Simulation summary

| Formula | Symmetry | System | measured | Functional | Remark | Result |
|---|---|---|---|---|---|---|
| Ti3Ru4Cu | R-3m | - | - | SCAN | - | volume 13.7 Å³ per atom |
| WNi2 | P6/mmm | - | - | HSE06 | doubtful: it includes the strain energy of another functional's geometry | energy of formation 0.13 eV per atom |
| Si2Se3 | R-3m | constrained to the Ge2Se3 lattice | - | mBEEF | - | density of states within about 0.2 eV of the Fermi level 0.220 states/eV per atom |
| Ba2SrMn2O8 | R-3m | - | - | HSE06 | - | calculated band gap 3.41 eV |
| GaAlS2Se | Cm | +2.4% [010] uniaxial strain | - | PBEsol | - | energy relative to the unstrained cell 3.379 meV/atom; uniaxial stress, positive in tension 2.051 GPa |
| Sr2Zn3Al5 | P-4m2 | - | - | HSE06 | doubtful: it includes the strain energy of another functional's geometry | energy of formation -0.25 eV per atom |
| NbF2Cl2 | P2/c | under 4.5 GPa | - | r2SCAN+rVV10 | - | density of states within about 0.2 eV of the Fermi level 0.902 states/eV per atom |
| Ba3AlN3 | P63/m | - | - | LDA | - | calculated smallest direct gap 0.469 eV |
| PdCuGa2 | P4/mmm | - | - | HSE06 | - | energy of formation -0.41 eV per atom |
| AlN | P42/mnm | +3% [110] uniaxial strain | - | r2SCAN | - | energy relative to the unstrained cell 9.273 meV/atom; uniaxial stress, positive in tension 9.428 GPa |
| Ga2Si2O7 | C2/m | - | - | optB88-vdW | - | hole mass (harmonic mean over directions) 1.605 m_e |
| wurtz-stannite Ag2CdSiS4 | - | biaxially strained by -1.2% in the (010) plane | - | r2SCAN | without LO-TO splitting | top optical phonon 524 cm⁻¹ |
| W4Si3C | Fmm2 | - | - | PBEsol | - | energy of formation 0.10 eV per atom |
| TeSe5 | C2 | - | - | PBEsol | - | shear modulus (Hill average) 19.19 GPa; Young's modulus (Hill average) 47.51 GPa; highest zone-centre vibration of the computed cell 205.3 cm⁻¹; energy of mixing from Te and Se in the P3121 structure -3.373 meV/atom; Poisson's ratio (Hill average) 0.238; longitudinal speed of sound in a polycrystal 3.130 km/s |
| ordered Hf0.5Ti0.5Ir2Zn | P4/mmm | - | - | r2SCAN | doubtful | resistivity from phonons at 300 K (in the basal plane) 13.79 μΩ cm; resistivity from phonons at 300 K (along c) 11.46 μΩ cm; electron-phonon coupling constant λ 0.039; electrons' mean free path at 300 K 65.22 nm |
| OsRuP4 | P2/m | - | - | r2SCAN | - | volume 14.7 Å³ per atom |
| half-Heusler ZrNiGe | - | - | - | HSE06 | - | calculated band gap 0.83 eV |
| BeGaAlSe4 | I-4 | biaxially strained by -1.6% in the (001) plane | - | B3LYP+SOC | - | lowest optical phonon at the zone centre (negative if imaginary) 98.63 cm⁻¹ |
| Cu2CdSiSTeSe2 | Cm | - | - | HSE06 | - | volume 23.1 Å³ per atom |
| NbVW | P-3m1 | +1.8% shear strain between [0001] and [1-100] | - | PBEsol | without LO-TO splitting | top optical phonon 274 cm⁻¹ |
| theta-Al2O3 | - | - | Al2O3 (corundum, R-3c): static permittivity = 10 (microwave ceramic) | r2SCAN | - | static permittivity 8.3 |
| L12 TiAl3 | Pm-3m | biaxially strained by +0.5% in the (001) plane | - | PBEsol | - | density of states within about 0.2 eV of the Fermi level 0.596 states/eV per atom; mean Fermi velocity 5.170 10⁵ m/s; energy relative to the unstrained cell 0.546 meV/atom; mean in-plane stress, positive in tension 1.101 GPa |
| Nb6PtAu | Pm-3 | - | - | PBEsol | - | energy of formation -0.29 eV per atom |
| Zr3Pt6Fe2Co | C2/m | - | - | BEEF-vdW | - | energy of formation -0.72 eV per atom |
| CaZn3S2Se2 | Amm2 | - | - | r2SCAN | - | energy of formation -1.15 eV per atom |
| BaZnOS | P63mc | - | - | r2SCAN | - | static permittivity 11.7 |
| BaPbZr2O6 | Imm2 | - | - | r2SCAN | doubtful: two programs disagree under PBEsol | mean distance to the nearest neighbour 2.165 Å |
| V2RhC | P63/mmc | - | - | PBEsol | - | energy of formation -0.54 eV per atom |
| Cl | Fmmm | under 2 GPa | - | r2SCAN+D3(BJ) | - | lowest optical phonon at the zone centre (negative if imaginary) -58.20 cm⁻¹ |
| Pb3HgSe2Te2 | R3m | - | - | LDA | doubtful: the gap is so narrow that the bands may be crossed or inverted | calculated band gap 0.09 eV |
| NbVB2 | Pmc21 | - | - | LDA | - | density of states within about 0.2 eV of the Fermi level 0.261 states/eV per atom |
| CaGaAlSe2S2 | P21 | biaxially strained by -1.6% in the (010) plane | - | LDA | - | volume 22.7 Å³ per atom |